Computed values

orthorhombic Li2GaBO4 (#31); r²SCAN; D_calc: 3.75 g/cm³; cohesive energy: 5.30 eV per atom
hexagonal K6HgS4 (#186); HSEsol; ΔHf: -1.09 eV per atom
orthorhombic Nb3GeN (#63); r²SCAN; D_calc: 8.38 g/cm³; energy relative to competing phases: 21 meV per atom; cohesive energy: 6.43 eV per atom; electronic density of states at the Fermi level N(EF): 0.40 per eV per atom
monoclinic BiHgS2Cl (#12); vdW-DF3-opt2; ΔHf: -0.48 eV per atom
rhombohedral Pb2MgTeO6 (#146); r2SCANh; calculated direct band gap: 4.41 eV; D_calc: 8.65 g/cm³; energy relative to competing phases: 4 meV per atom
tetragonal MnRhSb (#129); GGA-PBE; ΔHf: -0.19 eV per atom
rhombohedral lithium hydroxide (LiOH) (#160); r2SCAN+D4; ΔHf: -1.61 eV per atom; vs experiment: LiOH (P4/nmm): formation enthalpy = -484.93 kJ/mol (298.15 K)
tetragonal K2CuPdF6 (#139); a test of r2SCAN's magnetic order (no splitting calculated); average altermagnetic spin splitting (HSE06): 0.000 eV
orthorhombic CaMn2F6 (#31); r2SCAN+U; calculated band gap Eg: 4.32 eV
orthorhombic Lu3O4F (#36); r²SCAN; mean atomic volume: 14.2 Å³ per atom
orthorhombic HfPtGe (#62); r2SCAN+rVV10; calculated band gap Eg: 0.00 eV
trigonal SrV2F6 (#162); r²SCAN; mean atomic volume: 14.7 Å³ per atom